First-principles data

## cubic AlAs
r2SCAN, for one domain at 0 K results
unsigned longitudinal piezoelectric modulus d in the c direction: 0.0 pC/N

## Mg1 S2 Zn1 (Pna21)
r2SCAN+rVV10, for one domain at 0 K results
unsigned longitudinal piezoelectric modulus d in the c direction: 6.5 pC/N

## Be1 Te1 (F-43m)
r2SCAN, for one domain at 0 K results
unsigned longitudinal piezoelectric modulus d in the c direction: 0.0 pC/N

## CdZn4O5 (Cmc21)
r2SCAN, for one domain at 0 K results
unsigned longitudinal piezoelectric modulus d in the c direction: 17.6 pC/N

## BaFe2O4 (Cmc21)
r2SCAN+U, for one domain at 0 K results
unsigned longitudinal piezoelectric modulus d in the c direction: 8.6 pC/N

## Al3 Cr1 O6 (R3)
r2SCAN, for one domain at 0 K results
unsigned longitudinal piezoelectric modulus d in the c direction: 0.2 pC/N

## Cu1 Ga1 S4 Zn2 (I-42m)
r2SCAN, for one domain at 0 K results
unsigned longitudinal piezoelectric modulus d in the c direction: 0.0 pC/N

## rhombohedral BiFeO3
r2SCAN+U+rVV10, for one domain at 0 K results
unsigned longitudinal piezoelectric modulus d in the c direction: 14.9 pC/N